compound  case  theory  remark  most stable charge state from the VBM to the CBM of 4H-SiC [e]
C_Si defect near the polar-face SiO2/4H-SiC interface  in 4H-SiC at a depth of 6.4 Å from its C-face (000-1) interface with SiO2 (no. 2), 4 C in the site's first shell  r2SCAN  one site in one model; shallow levels aren't counted  0.00
undercoordinated Si site (three C neighbors, one dangling bond) to which H has been added near the boundary between Al2O3 and 4H-SiC(0001)  in the 4H-SiC, 0.9 Å away from interface 1 with Al2O3, Si face (0001)  HISS  one site in one model; shallow levels aren't counted; a lower structure may be missing  0.00